Calculated properties

formula & symmetry & case & functional & remark & result \\
\hline
CaSrCl$_{4}$F$_{16}$ & P422 & - & HSE & - & calculated E$_{gap}$ 5.35 eV \\
WVB & Pnma & - & r²SCAN & - & volumetric mass density 12.13 g/cm³; cohesive energy 6.81 eV/atom; electronic DOS g(E$_{F}$) 0.304 per eV per atom \\
GaScCuPN$_{4}$ & I$\bar{4}$ & - & r²SCAN & - & magnetization M 0.00 Bohr magnetons per atom \\
orthorhombic NbCaO$_{3}$ & - & (010) face & r²SCAN & - & work function 2.91 eV \\
PdFe$_{5}$ & P4/mmm & - & r²SCAN & - & volumetric mass density 8.57 g/cm³; energy relative to competing phases 6 meV atom⁻¹; cohesive energy 4.61 eV/atom; electronic DOS g(E$_{F}$) 0.58 per eV per atom \\
Hf$_{2}$NiO$_{6}$ & P2/c & - & r2SCAN+U & - & calculated E$_{gap}$ 0.81 eV \\
YMnScGaO6 & P31m & - & r²SCAN & - & formation enthalpy -2.99 eV/atom \\
MoTaSr$_{2}$O$_{6}$ & I4/m & - & r²SCAN & - & site magnetic moment (max.) 1.49 Bohr magnetons; J$_{s}$ 0.00 T; energetic preference for ferromagnetism over the lowest-lying alternative ordering -115 meV per magnetic atom \\
VCo$_{2}$O$_{5}$ & C2/c & - & r2SCAN+U & - & site magnetic moment (max.) 2.54 Bohr magnetons; J$_{s}$ 0.00 T; energetic preference for ferromagnetism over the lowest-lying alternative ordering -5 meV per magnetic atom \\
Fe$_{8}$NbZr$_{2}$Y & P$\bar{4}$m2 & double counting: fixed, bands: r2scan, kelvin: 600 & r2SCAN+DMFT at 600 K with a fixed double counting & - & DMFT magnetic-ion character of the band-edge states (lesser of the two edge values, 0 if there is no gap or a broad band defines it) 0.00 % \\
Pb3ZrO5 & P21/m & - & r2SCAN+rVV10 & - & volumetric mass density 8.37 g/cm³; energy relative to competing phases 26 meV atom⁻¹; cohesive energy 5.37 eV/atom \\
CrMnAsF & Pmmn & - & r2SCAN+rVV10 & - & volumetric mass density 5.86 g/cm³; energy relative to competing phases 81 meV atom⁻¹; cohesive energy 4.02 eV/atom; electronic DOS g(E$_{F}$) 0.31 per eV per atom \\
CoSi$_{2}$Bi & P2$_{1}$/m & - & r2SCAN+rVV10 & - & volumetric mass density 7.54 g/cm³; energy relative to competing phases 45 meV atom⁻¹; cohesive energy 4.56 eV/atom; electronic DOS g(E$_{F}$) 0.32 per eV per atom \\
RuAg$_{3}$Cl$_{6}$ & Pna2$_{1}$ & - & r2SCAN+rVV10 & the magnetic order is undecided & magnetization M 0.10 Bohr magnetons per atom \\
VFe$_{3}$O$_{7}$ & R3m & - & r2SCAN+U & - & G-modulus 46 GPa; Young's modulus 125 GPa \\
Be4As2S & P42/nmc & - & r2SCAN+rVV10 & - & volumetric mass density 3.54 g/cm³; energy relative to competing phases 36 meV atom⁻¹; cohesive energy 3.99 eV/atom \\